First-principles data

When a short-circuited metal-ferroelectric-metal capacitor with (001)-oriented Pca21 Hf0.5Zr0.5O2 and RuAl(110) electrodes (8 cation planes thick, ordered alloy, CsCl-type RuAl strained to fit the film, abrupt single-domain model, polarization counted from cubic fluorite, with 1/2 O added and 1/2 H added for each outermost cation at its top interface, polarized toward the top interface, at the interface that the polarization points toward) is calculated with r2SCAN+rVV10 (remark: not checked against measurements), the areal density of H(film)–Ru(electrode) contacts is 3.8 per nm², the shortest distance from a film hydrogen atom to an electrode ruthenium atom is 1.63 angstrom, the interatomic distance averaged over H(film)···Ru(electrode) contacts is 1.66 angstrom, the areal density of O(film)–Al(electrode) contacts is 7.6 per nm², the shortest distance from a film oxygen atom to an electrode aluminum atom is 1.80 angstrom and the interatomic distance averaged over O(film)···Al(electrode) contacts is 1.85 angstrom.